First-principles data

formula, symmetry, functional, mean electron effective mass [electron masses]
Ni2CoV2O8, Cmce, r²SCAN+U, 5.20
Sr2PtSbO6, C2/m, r2SCAN, 11.00
Mg3MnO4, Pm-3m, r²SCAN+U, 0.35
MnN2S2, P-1, r²SCAN+rVV10, 1.30
NaAgReCl6, P-31c, r²SCAN+rVV10, 7.10
C7H9BO3, P21/c, r²SCAN+rVV10, 3.30
NaTiO(PO4), Pna21, r2SCAN, 14.00
Sr5PoSe4, I4/m, r²SCAN+rVV10, 0.39